Computed values

DFT (PBE) gives VFeSr$_2$O$_6$ (P4/mmm, No. 123) (under an applied pressure of 16 GPa) a net magnetic moment μ of 0.27 μB per atom.
DFT (PBEsol) predicts that Ni$_2$PtFe (Pmmm, No. 47) (biaxially strained by +0.8% in the (001) plane) has a net magnetic moment μ of 1.08 μB per atom.